Compound	Space group	Functional	High-frequency dielectric constant ε_∞	Ionic contribution to the dielectric constant	Refraction index	Double refraction	Reflectivity below the band gap	Electronic polarizability volume [Å³ per formula unit]
C2H4N8O2Zn	C2/c	r2SCAN and r2SCAN+rVV10	2.84	2.40	1.68	0.350	0.065	15.0